Simulation summary

Calculations on V₅Al₁₇ [I4/mmm] with r²SCAN yield a net magnetization of 0.0 μ_B/atom.
Calculations on La₂InO₂ [I4/mmm] with r2SCAN+rVV10 yield a net magnetization of 0.0 μ_B/atom.
With r²SCAN, we obtain for FeB-type YNi [Pnma] a net magnetization of 0.0 μ_B/atom.
Calculations on CdZn₂O₃ [Cmc2₁] with HSE06 yield a net magnetization of 0.0 μ_B/atom.
With r²SCAN, we obtain for TiMnNi4Cu3Al5 [R3m] (remark: the magnetic order is undecided) a net magnetization of 0.3 μ_B/atom.
Calculations on CsHf₆GaSi₉Te₂ [P-4m2] with r2SCAN+rVV10 yield a net magnetization of 0.0 μ_B/atom.
Calculations on KLiGe₂O₅ [P2₁/c] with HSE06 yield a net magnetization of 0.0 μ_B/atom.
Calculations on CoMn₂O₆ [P4₂/mnm] with r2SCAN+U yield a net magnetization of 0.0 μ_B/atom.
With r²SCAN, we obtain for Li₂Cu₂Mg₂PH₄Br₉ [P1] a net magnetization of 0.0 μ_B/atom.
Calculations on BaVO3 [P4/mbm] with HSE06 yield a net magnetization of 0.0 μ_B/atom.
Calculations on Hf2ZrAlN [Cmcm] with r²SCAN yield a net magnetization of 0.0 μ_B/atom.
With HSE06, we obtain for Rb₂LiY₄CuTa₈O₂₈ [C2] a net magnetization of 0.0 μ_B/atom.
With r²SCAN, we obtain for Ba₄Sr₅Mn₈TiO₂₇ [R-3m] a net magnetization of 0.0 μ_B/atom.
Calculations on CsAgHg₂Si₂Te₆ [P-1] with r2SCAN+rVV10 yield a net magnetization of 0.0 μ_B/atom.
With r2SCAN+rVV10, we obtain for BaAuSb [P6₃/mmc] a net magnetization of 0.0 μ_B/atom.
Calculations on Na₂₆Li₂Mg₂₄RhBi₂₅ [P4] with r2SCAN+rVV10 yield a net magnetization of 0.0 μ_B/atom.
Calculations on Mg₁₁CdZn₁₂O₂₄ [Pm] with r2SCAN+rVV10 yield a net magnetization of 0.0 μ_B/atom.
With r²SCAN, we obtain for Fe₈Co₂Si [C2/m] a net magnetization of 2.2 μ_B/atom.
Calculations on TiCuZn₇Al₇P₈S₈ [R3m] with r2SCANh yield a net magnetization of 0.0 μ_B/atom.
With r²SCAN, we obtain for Cu₄Au₄Te [P4/nmm] a net magnetization of 0.0 μ_B/atom.
With r²SCAN, we obtain for Ga3AlN4 [I-42m] a net magnetization of 0.0 μ_B/atom.
With HSE06, we obtain for LiLa7Ni8O16(O2)8 [P1] (remark: the magnetic order is undecided) a net magnetization of 0.0 μ_B/atom.
Calculations on RaRhAl₄ [Pmma] with PBEsol yield a net magnetization of 0.0 μ_B/atom.
With r2SCAN+rVV10, we obtain for RuVO₂F₆ [Amm2] a net magnetization of 0.0 μ_B/atom.